Simulation summary

crystal	case	method	remark	forward activation barrier from the adsorbed reactant [eV]
elementary step HCO* → CO* + H* on D0₂₃-type ZrAl3(110) with Al termination	-	r2SCAN+rVV10//rev-vdW-DF2	the same calculation in rev-vdW-DF2 missed its lab check; the barrier may be too low, as DFT didn't follow the whole path	1.19
the reaction Ta((CH3)3CN)* → Ta* + (CH3)3CN* on Al-terminated Al3Ta(110) precovered with 17.2 Al per nm²	1.4 nm² cell	r2SCAN+rVV10//rev-vdW-DF2	the same calculation in rev-vdW-DF2 missed its lab check on clean surfaces' barriers; the surface itself rearranges; the layer rearranges into a higher form than its reference, and a lower one may exist; an adsorbed state may be short-lived; the barrier may be far too high, as the path may not begin at the reactant's lowest pose; a lower path, on which other bonds change too, may exist; only an estimate, as no saddle converged	2.30